HSE06 ΔSCF on r2SCAN geometries predicts that a Zn atom (neighbours O at 1.92, 1.99, 2.05 and 2.06 Å; nearest metal Ga at 2.76 Å; 2.27 Å from the defect) at interstitial H (charge +1; as a hydroxyl; nearest metals Zn at 2.3 Å, Zn at 2.3 Å, Zn at 2.5 Å, In at 2.6 Å and Ga at 2.9 Å) in amorphous InGaZnO4 (remark: not checked against measurements; a learned potential made the glass; without the cell's charged background, about 0.2 eV higher per unit of positive charge) has a Zn 2p binding energy relative to the average for zinc in the defect-free film of 0.70 eV.